Simulation summary

CHCCCH adsorbed on Mo(110) was studied in RPBE//rev-vdW-DF2 (remark: the same calculation in rev-vdW-DF2 missed its lab check on binding energies), where its Gibbs adsorption energy within the harmonic approximation at 200 °C and 10 Pa equals -3.22 eV, its Gibbs adsorption energy within the harmonic approximation at 300 °C and 10 Pa equals -2.93 eV and its Gibbs adsorption energy within the harmonic approximation at 400 °C and 10 Pa equals -2.64 eV.
CH₃CH₂CH₃ bound to the silicon-terminated (101̄1) face of hexagonal-phase MoSi₂ was studied in rev-vdW-DF2 (remark: this method missed its lab check on binding energies), where its Gibbs adsorption energy within the harmonic approximation at 200 °C and 10 Pa equals 0.73 eV, its Gibbs adsorption energy within the harmonic approximation at 300 °C and 10 Pa equals 0.94 eV and its Gibbs adsorption energy within the harmonic approximation at 400 °C and 10 Pa equals 1.15 eV.
dmbd adsorbed on Ru(10-15) (dmbd: 2,3-dimethylbutadiene) was studied in rev-vdW-DF2 (remark: this method missed its lab check on binding energies), where its Gibbs adsorption energy within the harmonic approximation at 200 °C and 10 Pa equals -1.83 eV, its Gibbs adsorption energy within the harmonic approximation at 300 °C and 10 Pa equals -1.55 eV and its Gibbs adsorption energy within the harmonic approximation at 400 °C and 10 Pa equals -1.27 eV.